Calculated properties

an As dangling bond (backed by two Ga and one In) near the interface of Al2O3 on In0.5Ga0.5As(110), 0.6 Å into the In0.5Ga0.5As from interface 1, the upper (110) face of In0.5Ga0.5As against Al2O3 by TASK (remark: one site in one model; shallow levels aren't counted; the defect moves or rebonds away from this site) => defect charge q stable over the whole In0.5Ga0.5As bandgap -1 e